Calculated properties

polar o-phase (Pca21) HfO2 (010) film with 6 layers of metal ions and vacuum on both sides, polar axis c, with 3 H2O taken up on each face per 26 Å² cell by r2SCAN+rVV10 (remark: this method missed its lab check; the bare film is only metastable) → energy change from the bare film (per H2O taken up, negative if favorable) -1.578 eV